* cubic ZrRuNiAl (space group F-43m): HSE06 energy of formation -0.71 eV per atom
* tetragonal K₂AuBr₄ (space group P4/mmm): HSE06 energy of formation -1.19 eV per atom
* cubic CuInSn (space group F-43m): BLYP (remark: doubtful: it includes the strain energy of another functional's geometry) energy of formation 0.19 eV per atom
* cubic Co₇Al (space group Fm-3m): optB88-vdW energy of formation -0.08 eV per atom